Calculated properties

compound & case & functional & remark & result \\
\hline
unsupported (110) nanosheet comprising 8 cationic layers of orthorhombic Pca21-ZrO2 & c as the polar axis, uptake of 1 HF per surface in a 37 Å² cell & one-shot HSE06 on r2SCAN+rVV10 orbitals and geometries & not checked against measurements & surface energy γ (mean of both faces, relative to the crystal and free HF at 0 K) 0.4 J/m²; E − E_ref (ref.: bulk monoclinic P21/c with isolated HF at 0 K) 178.4 meV per cation; parent-crystal ΔE vs. bulk monoclinic (P21/c) 62.4 meV per cation; total-energy change on adsorption per HF added to the pristine slab (negative if stabilizing) -2.625 eV \\
m-Hf0.5Zr0.5O2 (111) slab in vacuum (P21/c, 3 cation layers) & alternating Hf/Zr planes, optimized in-plane lattice constants, areas from the as-cut cell, no adsorbates & r2SCAN on r2SCAN+rVV10 geometries & not checked against measurements & surface energy γ (mean of both faces) 1.3 J/m²; relative energy with the bulk monoclinic (P21/c) phase set to zero 665.1 meV per cation; size of the vacuum-level shift from one face to the other 0.00 eV \\
unsupported (001) nanosheet comprising 3 cationic layers of orthorhombic Pca21-HfO2 & polarization along c, 1 OH⁻ adsorbed on the positive surface and 1 H⁺ on the negative surface per 26 Å² cell & LDA on r2SCAN+rVV10 geometries & not checked against measurements & surface energy γ (mean of both faces, relative to the crystal and free H2O at 0 K) 1.4 J/m²; E − E_ref (ref.: bulk monoclinic P21/c with isolated H2O at 0 K) 787.6 meV per cation; parent-crystal ΔE vs. bulk monoclinic (P21/c) 48.6 meV per cation; adsorption energy ΔE_ads of H2O on the bare slab, normalized per pair of surface charges added (negative if stabilizing) -3.909 eV \\